With r2SCAN meta-GGA, we obtain for AcPtAl₄Si₂ (No. 123) a mean Bader charge on actinium atoms of 1.58 e, a mean Bader charge on platinum atoms of -4.55 e, a mean Bader charge on aluminum atoms of 1.74 e and a mean Bader charge on silicon atoms of -1.98 e. Calculations on Zr₂CoAl₃ (No. 166) with r2SCAN meta-GGA yield a mean Bader charge on zirconium atoms of 1.15 e, a mean Bader charge on cobalt atoms of -1.78 e and a mean Bader charge on aluminum atoms of -0.17 e. Calculations on La₆Au₂ON (No. 14) with r2SCAN+rVV10 yield a mean Bader charge on lanthanum atoms of 1.29 e, a mean Bader charge on gold atoms of -2.22 e, a mean Bader charge on oxygen atoms of -1.46 e and a mean Bader charge on nitrogen atoms of -1.83 e. With r2SCAN meta-GGA, we obtain for Sr₂AlSnS₅ (No. 36) a mean Bader charge on strontium atoms of 1.55 e, a mean Bader charge on aluminum atoms of 2.34 e, a mean Bader charge on tin atoms of 1.31 e and a mean Bader charge on sulfur atoms of -1.35 e. With r2SCAN+U, we obtain for CaCoF₅ (No. 14) a mean Bader charge on calcium atoms of 1.71 e, a mean Bader charge on cobalt atoms of 2.02 e and a mean Bader charge on fluorine atoms of -0.75 e. Calculations on Ag₁₃Al₂ (No. 2) with r2SCAN meta-GGA yield a mean Bader charge on silver atoms of -0.15 e and a mean Bader charge on aluminum atoms of 0.99 e. With r2SCAN+U, we obtain for MnFe(BO₃)₂ (No. 2) a mean Bader charge on manganese atoms of 1.92 e, a mean Bader charge on iron atoms of 2.00 e, a mean Bader charge on boron atoms of 2.42 e and a mean Bader charge on oxygen atoms of -1.46 e. With r2SCAN meta-GGA, we obtain for CsHg₂ (No. 74) a mean Bader charge on cesium atoms of 0.71 e and a mean Bader charge on mercury atoms of -0.35 e. Calculations on MgMnRh4Al2 (P4/mmm) with r2SCAN meta-GGA yield a mean Bader charge on magnesium atoms of 1.61 e, a mean Bader charge on manganese atoms of 0.86 e, a mean Bader charge on rhodium atoms of -1.57 e and a mean Bader charge on aluminum atoms of 1.90 e. With r2SCAN meta-GGA, we obtain for Sc₂ZnSn (No. 123) a mean Bader charge on scandium atoms of 1.28 e, a mean Bader charge on zinc atoms of -0.99 e and a mean Bader charge on tin atoms of -1.57 e. With r2SCAN meta-GGA, we obtain for Mg₂GeO₄ (No. 62) a mean Bader charge on magnesium atoms of 1.76 e, a mean Bader charge on germanium atoms of 2.39 e and a mean Bader charge on oxygen atoms of -1.48 e. With r2SCAN meta-GGA, we obtain for GaCrS₃ (No. 62) a mean Bader charge on gallium atoms of 1.31 e, a mean Bader charge on chromium atoms of 1.42 e and a mean Bader charge on sulfur atoms of -0.91 e. With r2SCAN+rVV10, we obtain for KSrInTe₃ (No. 63) a mean Bader charge on potassium atoms of 0.82 e, a mean Bader charge on strontium atoms of 1.48 e, a mean Bader charge on indium atoms of 0.71 e and a mean Bader charge on tellurium atoms of -1.00 e. Calculations on Sr₂Mg₁₂Ag₅ (No. 166) with r2SCAN meta-GGA yield a mean Bader charge on strontium atoms of 1.28 e, a mean Bader charge on magnesium atoms of 0.97 e and a mean Bader charge on silver atoms of -2.84 e. Calculations on RbTaCl₆ (No. 15) with r2SCAN+rVV10 yield a mean Bader charge on rubidium atoms of 0.89 e, a mean Bader charge on tantalum atoms of 2.62 e and a mean Bader charge on chlorine atoms of -0.59 e. With r2SCAN+rVV10, we obtain for LuMnInSe₃ (No. 63) a mean Bader charge on lutetium atoms of 1.89 e, a mean Bader charge on manganese atoms of 1.01 e, a mean Bader charge on indium atoms of 0.67 e and a mean Bader charge on selenium atoms of -1.19 e.